Simulation summary

[DFT (PBEsol)] Li3Ag3PAs [P3m1]: lattice constant a = 4.387 Å, lattice constant c = 7.816 Å, density = 5.740 g/cm³, mean distance to the nearest neighbour = 2.567 Å
[DFT (PBE)] Au3CuSn4 [P-3m1]: lattice constant a = 4.368 Å, lattice constant c = 10.96 Å, density = 10.35 g/cm³, mean distance to the nearest neighbour = 2.763 Å
[DFT (PBEsol)] ordered LiTa₀.₅Nb₀.₅S₃ [R3̄]: lattice constant a = 6.217 Å, lattice constant c = 16.52 Å, density = 4.325 g/cm³, mean distance to the nearest neighbour = 2.430 Å
[DFT (PBEsol)] ordered W₀.₅Mo₀.₅ [Cmme]: lattice constant a = 3.139 Å, lattice constant b = 4.445 Å, lattice constant c = 8.895 Å, density = 14.97 g/cm³, mean distance to the nearest neighbour = 2.716 Å, shortest distance from W to its first shell of neighbours = 2.721 Å
[PBE+U] Co₄Rb₂O₇ [C2/m]: lattice constant a = 5.149 Å, lattice constant b = 8.845 Å, lattice constant c = 6.843 Å, β of the conventional cell = 91.10 °
[r2SCAN+D3(BJ)] ZrSnSe4 [P-3m1]: lattice constant a = 3.806 Å, lattice constant c = 12.39 Å, density = 5.619 g/cm³, mean distance to the nearest neighbour = 2.700 Å, shortest distance from Se to its first shell of neighbours = 2.694 Å, longest distance from Se to its first shell of neighbours = 2.706 Å
[DFT (PBE)] PdIrFe₂ [P4/mmm], (001) in-plane biaxial strain of -0.8%: lattice constant a = 2.730 Å, lattice constant c = 7.232 Å, density = 12.64 g/cm³, mean distance to the nearest neighbour = 2.622 Å, shortest distance from Pd to its first shell of neighbours = 2.691 Å, longest distance from Pd to its first shell of neighbours = 2.730 Å
[DFT (PBE)] ordered VTa₀.₅Nb₀.₅O₄ [Imm2]: lattice constant a = 6.687 Å, lattice constant b = 6.691 Å, lattice constant c = 6.002 Å, density = 6.231 g/cm³, mean distance to the nearest neighbour = 1.981 Å, shortest distance from V to its first shell of neighbours = 1.975 Å
[DFT (PBEsol)] KCrAs2S7 [C2], +1.6% biaxial strain in the (001) plane: lattice constant a = 9.001 Å, lattice constant b = 9.954 Å, lattice constant c = 6.283 Å, density = 2.777 g/cm³, mean distance to the nearest neighbour = 2.308 Å, shortest distance from S to its first shell of neighbours = 2.170 Å
[DFT (PBEsol)] CuAu-ordered In₀.₅Ga₀.₅Sb: lattice constant a = 4.463 Å, lattice constant c = 6.334 Å, density = 5.633 g/cm³, mean distance to the nearest neighbour = 2.706 Å, shortest distance from In to its first shell of neighbours = 2.801 Å, longest distance from In to its first shell of neighbours = 2.801 Å
[DFT-LDA] VTiPb₂S₆ [Pmm2]: lattice constant a = 4.622 Å, lattice constant b = 9.172 Å, lattice constant c = 4.997 Å, density = 5.532 g/cm³, mean distance to the nearest neighbour = 2.341 Å, shortest distance from V to its first shell of neighbours = 2.055 Å
[DFT (PBEsol)] NaSbSeTe, free-standing 2D crystal: lattice constant a = 4.227 Å, lattice constant b = 4.263 Å, mean distance to the nearest neighbour = 2.748 Å, height between the outermost atoms = 9.545 Å, shortest distance from Na to its first shell of neighbours = 3.001 Å, longest distance from Na to its first shell of neighbours = 3.280 Å
[rev-vdW-DF2] FeCl2 [C2/m], -1.5% biaxial strain in the (001) plane (remark: not the ground state): lattice constant a = 6.120 Å, lattice constant b = 3.393 Å, lattice constant c = 6.173 Å, density = 3.479 g/cm³, mean distance to the nearest neighbour = 2.440 Å, shortest distance from Cl to its first shell of neighbours = 2.440 Å; vs measured: unstrained FeCl2 (lawrencite, R-3m): density 3.16 g/cm³ (specific gravity)
[PBE+D3(BJ)] AsPN₂Cl₄ [Cm], +4.5% [010] uniaxial strain: lattice constant a = 6.690 Å, lattice constant b = 12.01 Å, lattice constant c = 4.954 Å, density = 2.300 g/cm³, mean distance to the nearest neighbour = 1.861 Å, shortest distance from As to its first shell of neighbours = 1.743 Å
[DFT-LDA] GaSb: lattice constant a = 6.056 Å, density = 5.726 g/cm³, mean distance to the nearest neighbour = 2.622 Å, shortest distance from Sb to its first shell of neighbours = 2.622 Å, longest distance from Sb to its first shell of neighbours = 2.622 Å; vs measured: a = 6.095 Å (sphalerite, 298 K), density 5.619 g/cm³ (single crystal, 293 K)
[DFT (PBE)] TiMoC [I-4m2], -0.5% biaxial strain in the (001) plane: lattice constant a = 4.245 Å, lattice constant c = 8.616 Å, density = 6.665 g/cm³, mean distance to the nearest neighbour = 2.051 Å, shortest distance from Mo to its first shell of neighbours = 2.007 Å, longest distance from Mo to its first shell of neighbours = 2.128 Å